HSE06 ΔSCF on r²SCAN+rVV10 geometries run on amorphous SiO2 with 4.1 OH per nm², C atom (in C6H6N; bonded to H and 2 C; one of 5 alike) of the adsorbed product of the step OH* + aniline → NHPh* + H2O, coverage 0.69 per nm² (remark: not checked against measurements; one small patch, and a learned potential made the glass; the surface is metastable, as it has a lower form; the product may have lower forms) finished: core-level C 1s binding-energy shift (relative to C bonded to H and 2 C in gaseous aniline, 1.39 and 1.40 Å from its heavy neighbours) = 0.13 eV